Formula; Space group; Method; Volume [Å³ per atom]
cubic Nb3Hg; Pm-3n; r2SCAN; 18.4
trigonal PbBiAs; P-3m1; r2SCAN+rVV10; 30.1
CaHf4N5; R-3m; r2SCAN; 12.1
ThPaW2B4; Pmn21; r2SCAN; 13.7
tetragonal Hf2ZrPd; P4/mmm; r2SCAN; 20.2
tetragonal Ir2ZnAl; P4/mmm; r2SCAN; 13.4
HoBeSiH; P4/nmm; r2SCAN; 13.0
cubic RbMgBO3; P213; r2SCAN+rVV10; 13.7